| Crystal | Symmetry | Method | net magnetization [μ_B/atom] |
|---|---|---|---|
| hexagonal CsLa3Te4 | P63/mmc | r2SCAN+rVV10 | 0.0 |